Computed values

1. 3R beta-CuSCN (R3m): r2SCAN meta-GGA (remark: no self-trapped carrier was found) EST(h⁺) 0.00 eV
2. trigonal ordered RbSe0.5S0.5 (P31m): r2SCAN+rVV10 EST(h⁺) 0.292 eV, position of the hole polaron level relative to the valence band edge 0.80 eV
3. trirutile MgTa2O6: r2SCAN meta-GGA EST(h⁺) 0.43 eV, position of the hole polaron level relative to the valence band edge 1.83 eV
4. AgGaTe2 (I-42d): r2SCAN meta-GGA (remark: no self-trapped carrier was found) EST(h⁺) 0.00 eV
5. orthorhombic LiCu2PS4 (Pmn21): r2SCAN meta-GGA (remark: no self-trapped carrier was found) EST(h⁺) 0.00 eV
6. rhombohedral ZnGaAsS (R3m): r2SCAN meta-GGA (remark: no self-trapped carrier was found) EST(h⁺) 0.00 eV
7. monoclinic ordered CuAlSe1.5S0.5 (C2): r2SCAN meta-GGA (remark: no self-trapped carrier was found) EST(h⁺) 0.00 eV
8. rhombohedral HgCd2O3 (R-3m): r2SCAN meta-GGA (remark: no self-trapped carrier was found) EST(h⁺) 0.00 eV
9. tetragonal Ti3Sn2O10 (P42/mnm): r2SCAN+rVV10 EST(h⁺) 0.18 eV, position of the hole polaron level relative to the valence band edge 1.08 eV
10. argyrodite-type Ag7AsS6: r2SCAN meta-GGA (remark: no self-trapped carrier was found) EST(h⁺) 0.00 eV
11. two-layer pseudowollastonite (CaSiO3) (C2/c): r2SCAN meta-GGA EST(h⁺) 1.049 eV, position of the hole polaron level relative to the valence band edge 2.72 eV
12. SrCaLaBiO6 (Pc): r2SCAN meta-GGA EST(h⁺) 0.505 eV, position of the hole polaron level relative to the valence band edge 1.55 eV
13. trigonal ordered Mg0.2Zn0.8S (P3m1): r2SCAN+rVV10 (remark: no self-trapped carrier was found) EST(h⁺) 0.00 eV
14. monoclinic CuMgInTe3 (Cm): r2SCAN+rVV10 (remark: no self-trapped carrier was found) EST(h⁺) 0.00 eV
15. monoclinic Ba2MgO3 (C2/c): r2SCAN meta-GGA EST(h⁺) 0.55 eV, hole polaron hopping barrier 0.18 eV
16. rhombohedral MgPtO3 (R3c): r2SCAN meta-GGA (remark: no self-trapped carrier was found) EST(h⁺) 0.00 eV
17. Li3As (P63/mmc): r2SCAN meta-GGA (remark: no self-trapped carrier was found) EST(h⁺) 0.00 eV
18. rhombohedral HgGa4As4S (R3m): r2SCAN meta-GGA (remark: no self-trapped carrier was found) EST(h⁺) 0.00 eV
19. monoclinic CdZn2Te3 (Cc): r2SCAN+rVV10 (remark: no self-trapped carrier was found) EST(h⁺) 0.00 eV
20. monoclinic Mg2ZnTe3 (Cc): r2SCAN+rVV10 (remark: no self-trapped carrier was found) EST(h⁺) 0.00 eV
21. tetragonal CaCdSi2As4 (I-4): r2SCAN meta-GGA (remark: no self-trapped carrier was found) EST(h⁺) 0.00 eV
22. orthorhombic NaWO2(AsO4) (Pna21): r2SCAN meta-GGA EST(h⁺) 0.861 eV, position of the hole polaron level relative to the valence band edge 2.23 eV
23. rhombohedral Ba3Sr4O7 (R-3m): r2SCAN meta-GGA EST(h⁺) 0.46 eV, position of the hole polaron level relative to the valence band edge 1.35 eV, depth of the small hole polaron state localised on oxygen 1.35 eV
24. tetragonal MgBeSn2P4 (I-4): r2SCAN+rVV10 (remark: no self-trapped carrier was found) EST(h⁺) 0.00 eV